Calculated properties

Crystal & System & Functional & Remark & Surface-normal component of the infrared intensity per cell [km/mol] \\
\hline
hydroxylated (101) face of α-cristobalite SiO2 with 4.9 OH nm⁻² present as single silanols & band of the Si-O stretch of OH bonded to Si (mixed with the bend of OH bonded to Si; motion of the slab's own bonds; 7 modes per cell) at the reacting site before the step O-SiMe3* + WF6 → O-WF5* + SiMe3F (earlier: SiMe3(NMe2) binds at O-H and loses NMe2 as HNMe2), 1.6 nm² per periodic cell & PBEsol & not checked against measurements & 440 \\